monoclinic Ca2AgPdZn [No. 15] by DFT-r2SCAN → Pd–neighbour distance averaged over the 10 closest atoms 2.962 Å, Ag–neighbour distance averaged over the 10 closest atoms 2.973 Å
orthorhombic Pd5PtGe3 [No. 38] by DFT-r2SCAN → Pd–neighbour distance averaged over the 10 closest atoms 2.771 Å
monoclinic Ba4Pd5Rh3Cd4 [No. 8] by DFT-r2SCAN → Pd–neighbour distance averaged over the 10 closest atoms 3.034 Å, Rh–neighbour distance averaged over the 10 closest atoms 3.029 Å